We ran PBEsol0 on As6Be4NSbSi4 (space group P1) (remark: doubtful: it includes the strain energy of another functional's geometry) and found that its excess enthalpy over a mechanical mixture of C2 Be2Si2NAs3 and C2 Be2Si2SbAs3 is 76.36 meV/atom.